First-principles data

The reaction B-O + HCl → B-Cl + H-O of one molecule with one B-O bond in amorphous Si30B8O72 (borosilicate glass, 4 B : 15 Si) (one 1.36 Å B–O bond chosen for a low transition state, attacked B bonded to 3 O, leaving O bonded to 1 B and 1 Si at 138° to the bond, at the transition state) was studied in r2SCAN+rVV10 (remark: the glass is a bond-switching model; the attacked bond doesn't fully break), where its imaginary wavenumber with the rest of the glass held still equals 616 cm-1, its distance from the attacked B to the leaving O equals 1.50 Å, its distance from the attacked B to the molecule's Cl equals 2.33 Å, its distance from the molecule's Cl to the transferred H equals 1.68 Å and its distance from the leaving O to the transferred H equals 1.12 Å.
The reaction S-S + H2O → S-OH + H-S of one molecule with one S-S bond in a-GeS2 (at one 2.02 Å bond picked as typical, with the attacked S bonded to 1 S and 1 Ge, and the leaving S to 1 S and 1 Ge at an angle of 105° to the bond, at the transition state) was studied in r2SCAN+rVV10 (remark: a learned potential made the glass; the highest of 2 saddles), where its imaginary wavenumber with the rest of the glass held still equals 471 cm-1, its distance from the attacked S to the leaving S equals 2.06 Å, its distance from the attacked S to the molecule's O equals 2.00 Å, its distance from the molecule's O to the transferred H equals 1.74 Å and its distance from the leaving S to the transferred H equals 1.40 Å.
The reaction Ge-Se + H2O → Ge-OH + H-Se of one molecule with one Ge-Se bond in amorphous GeSe2 (at one 2.36 Å bond picked as typical, with the attacked Ge bonded to 4 Se, and the leaving Se to 2 Ge at an angle of 95° to the bond, at the transition state) was studied in r2SCAN+rVV10 (remark: a learned potential made the glass; a higher saddle may lie on the way), where its imaginary wavenumber with the rest of the glass held still equals 587 cm-1, its distance from the attacked Ge to the leaving Se equals 3.43 Å, its distance from the attacked Ge to the molecule's O equals 1.88 Å, its distance from the molecule's O to the transferred H equals 1.22 Å and its distance from the leaving Se to the transferred H equals 1.77 Å.